Computed values

AuPd4In (P3m1) / r²SCAN / resistivity times mean free path, ρλ (along c) 19.56 10⁻¹⁶ Ω m²
Au2PdIn (I-4m2) / r²SCAN / resistivity times mean free path, ρλ (along c) 8.152 10⁻¹⁶ Ω m²
SrCaLa2Rh (P4/mmm) / r²SCAN / resistivity times mean free path, ρλ (along c) 36.41 10⁻¹⁶ Ω m²
ScHfZnGa (P4mm) / r²SCAN / resistivity times mean free path, ρλ (along c) 39.42 10⁻¹⁶ Ω m²
Sr2IrAuC (P4/mmm) / r²SCAN / resistivity times mean free path, ρλ (along c) 8.242 10⁻¹⁶ Ω m²
SrLaPd2 (P4/mmm) / r²SCAN / resistivity times mean free path, ρλ (along c) 17.15 10⁻¹⁶ Ω m²
BaRhGe3 (I4mm) / r²SCAN / resistivity times mean free path, ρλ (along c) 16.80 10⁻¹⁶ Ω m²
SrSn2 (P-3m1) / GGA-PBEsol (remark: doubtful) / resistivity times mean free path, ρλ (along c) 147.1 10⁻¹⁶ Ω m²